Calculations on interstitial O near the interface of orthorhombic Hf0.5Zr0.5O2(100) on amorphous Al2O3 (4.1 Å into the amorphous Al2O3 from interface 1, bonded to 3 Al at charge 0, bonded to 3 Al at charge -2) with HISS (remark: one site in one model; shallow levels aren't counted; the defect moves or rebonds away from this site) yield a lowest-formation-energy charge state at the VBM of orthorhombic Hf0.5Zr0.5O2 of 0.00 e and a most stable charge state for EF at the conduction band minimum of orthorhombic Hf0.5Zr0.5O2 of -2 e.

With r2SCAN, we obtain for interstitial H near the interface of orthorhombic Hf0.5Zr0.5O2(100) on amorphous SiO2 (6.2 Å into the orthorhombic Hf0.5Zr0.5O2 from interface 2, bonded to 1 O at charge +1, bonded to 1 Hf + 1 Zr at charge -1) (remark: one site in one model; shallow levels aren't counted; its depth differs with its charge) a lowest-formation-energy charge state at the VBM of orthorhombic Hf0.5Zr0.5O2 of 1 e and a most stable charge state for EF at the conduction band minimum of orthorhombic Hf0.5Zr0.5O2 of -1 e.